Q: What does DFT (PBEsol) give for KSbTe2 in No. 15?
A: The Debye temperature from elastic wave velocities is 108.6 K.

Q: What does r2SCAN meta-GGA give for PbSn4SeTe4 in No. 107 ((100) plane strained biaxially by +3%)?
A: The E(ε) − E(0) is 9.514 meV atom⁻¹ and the mean in-plane stress (negative in compression) is 1.509 GPa.

Task: estimate the r2SCAN meta-GGA result for Hg3ZnS3Te in No. 6 (lattice fixed to that of Cd3ZnS3Te) (remark: without LO-TO splitting).
Answer: ω_max(Γ) 307 1/cm

Task: estimate the DFT (PBEsol) result for Bi2O2Te in I4/mmm (remark: without LO-TO splitting).
Answer: ω_max(Γ) 394 1/cm